Q: What does r²SCAN give for N on O's site in Cu2O (space group Pn-3m) (in its lowest form at each charge) (remark: one charge would lose its carrier to a band; not checked against measurements)?
A: The (1+/0) level relative to the valence band maximum is -0.13 eV, the rate of change with pressure of ET − EV for the (+1/0) level is 0 meV/GPa and the ∂(E_CBM − ε(+1/0))/∂P is 18 meV/GPa.

Task: estimate the transition-state theory on HSE06-D3(BJ)//r²SCAN+rVV10 result for the etch step (*Si)2SiCl2 → the surface without it + SiCl2(g) (SiCl2 leaving; once the site has reacted with 1 HCl) on Si(100)-(2×1):H with one H on each dimer atom (1.18 nm² surface cell) (remark: r2SCAN+rVV10 missed its lab check on barriers; a spin crossing wasn't calculated; its electronic state is in doubt; the products lie above the transition state; the saddle may be that of another motion).
Answer: log10 of the rate constant of the barrier-crossing step at 25 °C, with k in s⁻¹ -38.4, log10 of the rate constant of the barrier-crossing step at 250 °C, with k in s⁻¹ -15.6 and log10 of the rate constant of the barrier-crossing step at 600 °C, with k in s⁻¹ -3.4

Task: estimate the r²SCAN result for an H atom (of a hydroxyl; nearest O at 0.989 and 1.89 Å; its O has Ga at 2.12 Å (which has 5 O), In at 2.23 Å (5 O), In at 2.25 Å (5 O)) at interstitial H (charge +1; as a hydroxyl; nearest metals In at 2.4 Å, Ga at 2.6 Å, In at 2.7 Å, In at 2.9 Å and Ga at 3.2 Å) in amorphous ternary oxide containing indium and gallium in a mole ratio of 3 to 1 (remark: such values missed their lab check, which had only other elements; a learned potential made the glass).
Answer: ²H quadrupolar coupling constant (C_Q) 0.229 MHz and ηQ 0.03

Task: estimate the HSE06 (partly with r²SCAN force constants) + T-matrix and Boltzmann transport result for a Cu interstitial (Cu_{i}) in GaN (net charge +1 per defect, number density 1 x 10^20/cm^3, scattering by free charge carriers excluded) (remark: the same calculation in r2SCAN missed its lab check on dopants that give free carriers; the defect's scattering is probably a little low).
Answer: mean defect scattering rate of 1 THz phonons 0.076 ns⁻¹, mean defect scattering rate of 1.5 THz phonons 0.52 ns⁻¹, mean defect scattering rate of 2 THz phonons 2.6 ns⁻¹, mean defect scattering rate of 3 THz phonons 86 ns⁻¹, mean defect scattering rate of 4 THz phonons 91 ns⁻¹ and mean defect scattering rate of 6 THz phonons 92 ns⁻¹

Q: What does r²SCAN+rVV10 give for a freestanding Hf0.5Zr0.5O2 membrane with (112) faces and 8 cation layers, derived from the tetragonal P42/nmc polymorph (indices based on a 3.6 × 3.6 × 5.2 Å unit cell, alternating Hf/Zr layers, 1 substitution(s) of 2 Cl for one O per 37 Å² on each side) (remark: not checked against measurements; the film left that phase as it relaxed, and what it became depends on the search)?
A: The separation of cation layers 1 and 2 (layer 1 outermost, mean of the two faces) is 1.527 Å, the separation of cation layers 2 and 3 (layer 1 outermost, mean of the two faces) is 2.085 Å, the separation of cation layers 3 and 4 (layer 1 outermost, mean of the two faces) is 1.587 Å and the separation of cation layers 4 and 5 (layer 1 outermost, mean of the two faces) is 2.056 Å.

Q: What does B2GP-PLYP-D3(BJ)//ωB97X-D3(BJ) give for electron-impact ion-pair formation from gas-phase MoCl4Br giving MoCl3Br⁺ and Cl⁻ (remark: not checked against measurements)?
A: The 0 K thermochemical threshold energy is 6.99 eV.

Task: estimate the optB88-vdW//r²SCAN+rVV10 result for the reaction [C4H9S]* + HfCl4 → Cl* + [C4H9S]HfCl3 at a full inhibitor layer of butanethiol (bound by BuSH → C4H9S* + ½ H2; 5.9 per nm²) on clean Mo(110) (1.54 nm² supercell) (remark: not checked against measurements; from a constrained structure, not a true saddle; the top may be a constrained point on the way into the layer).
Answer: transition-state energy relative to the separated reactants 2.79 eV

Task: estimate the r²SCAN + SOC + Boltzmann transport with a constant relaxation time result for δ-Ni3Nb (crystal structure from r2SCAN, cell edges a, c, b in order of increasing length) (remark: the same calculation in r2SCAN missed its lab check on Hall coefficients for a constant mean free path; a component's sign depends on the scattering that is assumed; so anisotropic that a polycrystal's value can lie far from the mean).
Answer: low-field ordinary Hall constant at 295 K for a field applied along the a direction (positive if hole-like) 8.13 ×10⁻¹⁰ m³/C, ordinary Hall coefficient R0 at 295 K in a weak field parallel to b (negative for electron-like carriers) 5.20 ×10⁻¹⁰ m³/C, 295 K low-field ordinary Hall coefficient (B along c, electrons negative, holes positive) 3.07 ×10⁻¹⁰ m³/C and direction-averaged initial slope dρ_H/dB of the ordinary Hall resistivity at 295 K (negative if electron-like) 5.47 ×10⁻¹⁰ m³/C

Task: estimate the r²SCAN result for an In atom (bonded to 6 O; to 4 O without the defect; 3.99 Å from the defect) at interstitial H (charge -1; as H on metal; nearest metals Zn at 1.7 Å, Zn at 1.7 Å, Zn at 2.6 Å, Zn at 2.6 Å and Zn at 2.7 Å) in amorphous ternary oxide containing indium and zinc in a mole ratio of 1 to 3 (remark: not checked against measurements; a learned potential made the glass; usually not the lowest form at this charge; without the cell's charged background, about 0.2 eV higher per unit of positive charge; with the core hole its sign may differ).
Answer: ΔEB(In 1s, initial state) with respect to the pristine-film In average -0.06 eV and In 1s binding energy shift in the initial-state approximation, relative to the same atom without the defect -0.35 eV

Q: What does HSE06 ΔSCF on r²SCAN geometries give for a Zn atom (neighbours O at 1.97, 2.04, 2.05, 2.13 and 2.36 Å; nearest metal Zn at 2.69 Å) in amorphous In-Ga-Zn oxide (In:Ga:Zn = 1:1:4) (defect-free, quenched sample 4) (remark: not checked against measurements; a learned potential made the glass)?
A: The Zn 2p core-level binding energy shift relative to the Zn average in the defect-free film is 0.42 eV.

Q: What does TASK on r²SCAN geometries give for 3C-SiC (F-43m) with Sb on 0.926% of the C sites (4.5×10²⁰ cm⁻³) (periodic array of neutral dopants, at the undoped r2SCAN lattice, no spin-orbit coupling) (remark: not checked against measurements)?
A: The VBM shift upon doping, with host-core alignment is 0.172 eV, the remaining spectral weight at the top of the valence band is 52 %, the Sb contribution to the valence band maximum is 18 %, the ΔE_CBM (doped minus undoped, host cores aligned) is -0.060 eV, the band-unfolding weight of the CBM state is 98 % and the Sb share of the CB edge is 1.7 %.

Q: What does PBEsol (partly with r²SCAN force constants) + T-matrix and Boltzmann transport give for a F substitutional on P (F_{P}) in zinc blende AlP (space group #216) (off-centre F configuration, q = +2, n_def = 1 × 10^20 cm^-3, phonon–electron scattering omitted) (remark: the same calculation in r2SCAN missed its lab check on dopants that give free carriers; the defect's scattering is probably a little low)?
A: The κ_lat at 300 K with the defect modeled as a pure force-constant perturbation is 34.4 W/(m·K).

Task: estimate the r²SCAN+rVV10 result for the reaction Ru(EtCp)2 → C14H17Ru* + H* (by C-H scission; Ru(EtCp)2 = bis(ethylcyclopentadienyl)ruthenium) on amorphous WO3 with 4.1 OH/nm² (model of the native oxide on W) (1.46 nm² supercell) (remark: an unconfirmed saddle; one patch of a glass that a learned potential made).
Answer: Bader net atomic charge of the reacting W at the saddle point 2.96 e, Bader net atomic charge of the reacting O at the saddle point -0.95 e, Bader net atomic charge of the reacting C at the saddle point -0.38 e and Bader net atomic charge of the reacting H at the saddle point 0.30 e

Task: estimate the rev-vdW-DF2 result for an ordered monolayer of the carboxylic acid C12H24O2 (R-COOH → RCOO* + ½ H2, R = undecyl) on clean Cu(111) (5.21 molecules per square nanometre, with 2 in the computational cell).
Answer: number of gauche defects in the tails 0 per cell, mean molecule–substrate bond count 2 per molecule and mean bond length between adsorbate O and surface Cu 2.00 Å

Q: What does r²SCAN-D4/SMD//B3LYP-D4 give for hydrolysis of the Sn–O bond in the SnO2 cluster model Sn(OH)3-OSn(OH)3 by H2O in aqueous solution (hydrolysis pathway, in pure water, 2 extra water molecules treated explicitly) (remark: this method missed its lab check; includes the metal's uptake of water; the metal may hold too few waters; forms with a further bridge, which can be much lower, were left out)?
A: The reactant-complex free energy at 25 °C, referenced to the free reactants is -84.8 kJ mol⁻¹ and the relative free energy of the product complex (PC) at 25 °C, with the sum of the isolated reactants set to zero is -43.8 kJ mol⁻¹.

Task: estimate the r²SCAN result for an H atom (neighbours Ga at 1.60 Å (which has 3 O), In at 2.15 Å (5 O); nearest O at 2.61 and 2.71 Å) at an O vacancy holding one H (charge +1; as H on metal; the missing O was bonded to 1 In and 2 Ga; nearest metals Ga at 1.7 Å, In at 2.2 Å, Ga at 2.5 Å, Zn at 3.0 Å and Ga at 3.5 Å) in InGaZnO4 (amorphous, low density, 5.53 g/cm³) (remark: such values missed their lab check, which had only other elements; a learned potential made the glass).
Answer: ²H quadrupolar coupling constant (C_Q) 0.070 MHz and ηQ 0.20

Q: What does HSE06-D3(BJ)//r²SCAN+rVV10 give for the reaction [CHO2]* + MoO2Cl2 → Cl* + [CHO2]MoO2Cl at a full inhibitor layer of HCOOH (bound by HCOOH + NH2* → CHO2* + NH3; 4.3 per nm²) on amorphous Si3N4 film surface with NH2 and NH site densities of 4.3 and 4.3 nm⁻², respectively (1.16 nm² supercell) (remark: not checked against measurements; from a constrained structure, not a true saddle; its edge-sharing tetrahedra may be unusually reactive; one patch of a glass that a learned potential made; the slab has a lower form)?
A: The transition-state energy relative to the separated reactants is -0.51 eV and the activation energy Ea referenced to the adsorbed state is 0.58 eV.

Task: estimate the LDA result for tetragonal (P42/nmc) Hf0.5Zr0.5O2 with Gd on 12.5% of the cation sites and compensating vacancies on 3.12% of the O sites (clamped to the polar phase's (111) plane at +2% biaxial strain, in its own lowest orientation, one quasi-random Hf14Zr14Gd4O62 cell) (remark: not checked against measurements; the tetragonal cell is distorted, and is tetragonal only on average).
Answer: ⟨ε∞⟩ 5.21

Task: estimate the binary-encounter-Bethe (BEB) theory on Hartree-Fock orbitals with an ωB97M-V threshold result for gaseous W(NtBu)(NMe2) (name: (tert-butylimido)(dimethylamido)tungsten) (remark: not checked against measurements; its ionization threshold is unsure; Hartree-Fock's electronic state may differ from DFT's; a ground state's spin is unsure).
Answer: maximum total electron-impact ionization cross section 25.4 Å² and electron energy at the peak of the ionisation cross section 74 eV

Task: estimate the rev-vdW-DF2 result for the band of the Si-O stretch of OH bonded to Si (the 2nd highest in wavenumber of 3 such; one mode per cell) at the reacting site after the step O-SiHCl2* + H2O → O-SiHCl(OH)* + HCl (earlier: SiHCl3 binds at O-H and loses Cl as HCl) on amorphous SiO2 with 4.1 OH per nm² (1.5 nm² cell) (remark: one small patch, and a learned potential made the glass; the product may have lower forms).
Answer: mean bond length ⟨r⟩ of the stretching bonds 1.623 Å

Q: What does PBE0-D3(BJ)/SMD//B3LYP-D4 with 12 explicit outer waters give for the aqueous equilibrium [Zn(C4H5O6)(H2O)4]⁺ + H2O ⇌ [Zn(C4H4O6)(H2O)5] + H⁺ (ligand, in any protonation state: L-tartrate) (remark: the same calculation in ωB97M-V/SMD missed its lab check; the method's mean absolute error on like measurements is 2.2 log units)?
A: The acidity constant pK_a at 25 °C is 2.5.

Q: What does DLPNO-CCSD(T)/CBS//B3LYP-D4 plus ωB97M-V/SMD solvation give for the aqueous reaction SiF3(CH2CH2SiH3) + H2O → SiH3(CH2CH3) + SiF3(OH) (undissociated molecules at 1 mol/L in pure water, no explicit solvent) (remark: checked against only a few measurements)?
A: The ΔrG(25 °C) is -96.0 kJ mol⁻¹.

Task: estimate the r²SCAN result for an In atom (with a share of the trapped electrons; neighbours O at 2.14, 2.17, 2.23 and 2.61 Å; nearest metal Zn at 2.66 Å; 2.4 Å from the defect) at interstitial H (charge -1; as a hydroxyl; nearest metals Ga at 2.3 Å, In at 2.4 Å, Ga at 2.6 Å, Zn at 2.6 Å and In at 2.6 Å) in amorphous indium gallium zinc oxide with an atomic ratio of In:Ga:Zn = 1:2:1 (remark: such values missed their lab check, which had only other elements; a learned potential made the glass; metals trap two of the electrons, and in HSE06 such forms are almost never as stable as charge +1; includes a lasting rearrangement of the glass).
Answer: ¹¹⁵In nuclear quadrupole coupling constant (C_Q) -370 MHz and ηQ 0.36

Q: What does LAK on r²SCAN geometries give for a Ga atom (bonded to 4 O; 3.95 Å from the defect) at an O vacancy (charge 0; the missing O was bonded to 2 In and 1 Ga; nearest metals Ga at 1.6 Å, In at 1.7 Å, In at 2.2 Å, Zn at 2.7 Å and Ga at 2.7 Å) in amorphous indium gallium zinc oxide with an atomic ratio of In:Ga:Zn = 1:3:2 (remark: such values missed their lab check; a learned potential made the glass)?
A: The quadrupole interaction constant C_Q of the ⁷¹Ga nucleus is 18.2 MHz.

Task: estimate the ωB97M-V//ωB97X-D3(BJ) result for gaseous CF3C(OH)CHC(O)CH2 (remark: not checked against measurements).
Answer: adiabatic electron affinity (anion optimises to a rearranged structure) 2.96 eV

Task: estimate the PBE0-D3(BJ)//ωB97X-D3(BJ) result for the gas-phase dissociation Rh(dmae)2 → Rh(dmae) + dmae (dmae: 2-dimethylaminoethoxo) (remark: not checked against measurements; a ground state's spin is unsure).
Answer: bond dissociation energy D_0 4.67 eV

Task: estimate the a mean-field microkinetic model on r²SCAN+rVV10//rev-vdW-DF2 (worse than guessing on published processes) result for thermal AB-cycle ALD of WSi2 (A = W(CH3)6, B = SiH3N(CH3)2) on Si-terminated tetragonal WSi2(112) (doses: 10 Pa for 2 s then 100 Pa for 10 s, with 5 s purges) (remark: this model missed its lab check; growth from the precursor alone may be false; the model has no sink for the precursor's carbon, so any that stays limits growth; saturation is unsure, as dense layers rebuild the surface; self-limited growth, with solid SiC favoured; the precursor alone deposits more if its residues can form a compound; growth that counts as self-limited may still rise with the dose).
Answer: net per-cycle Si growth at 300 °C 4.4 atoms/nm², net per-cycle W growth at 300 °C 2.2 atoms/nm², net per-cycle Si growth at 400 °C 11 atoms/nm² and net per-cycle W growth at 400 °C 5.5 atoms/nm²

Task: estimate the r²SCAN result for rocksalt-structured GaN with 12.5% of its cation sites taken by Mg and 12.5% by Zr (cell and ions relaxed to zero stress, single Ga36Mg6Zr6N48 SQS cell) (remark: the same calculation in r2SCAN+rVV10 missed its lab check).
Answer: energy relative to the wurtzite phase 553.0 meV per formula unit

Task: estimate the B2GP-PLYP-D3(BJ)//ωB97X-D3(BJ) result for the gas-phase dissociation SiHMe(OEt) → SiMe(OEt) + H (remark: not checked against measurements).
Answer: bond dissociation energy D_0 2.26 eV

Q: What does HISS give for an O vacancy near the Al2O3/4H-SiC(0001) interface (5.3 Å into the amorphous Al2O3 from interface 2, the C face, (000-1), of 4H-SiC against Al2O3, at a site bonded to 3 Al, Fermi level at the VBM of 4H-SiC, against O2 molecules) (remark: one site in one model; not checked against measurements)?
A: The ΔHf (q = +1) is 4.87 eV.

Task: estimate the r²SCAN ΔSCF on r²SCAN+rVV10 geometries result for a surface Ti atom (bonded to 5 N, and to Cl of the adsorbate; 0.1 Å below the adsorbate-free surface's top heavy atom; one of 3 alike) beside reacted SiHCl3 (split into Cl2HSi (on Ti) and Cl (on Ti)) on bare TiN(100) (coverage 0.86 per nm²) (remark: its lab check passed, but had no case like this; other products may be lower).
Answer: Ti 2p3/2 chemical shift referenced to the substrate's own Ti 2p3/2 line 0.24 eV, Ti 2p3/2 initial-state shift vs. the substrate line 0.36 eV and Ti 2p3/2 final-state shift vs. the substrate line -0.12 eV

Q: What does G0W0 from r²SCAN + r²SCAN relaxation energies give for a Se substitutional on O (Se_{O}) in rutile SnO2 (space group #136) (remark: the host's gap may be too narrow; not converged with the cell's size; not checked against measurements)?
A: The (1+/0) level relative to the valence band maximum is 1.47 eV.